DFT results

Crystal & Functional & Remark & Reaction barrier measured from the adsorbed reactant [eV] \\
\hline
splitting of CCHCH2CCCHCHC* into co-products CCH2CHC* and CCHCHC* on the (0001) face of ruthenium & rev-vdW-DF2 & this method missed its lab check; close to its periodic image, so may depend on the cell's size & 0.86 \\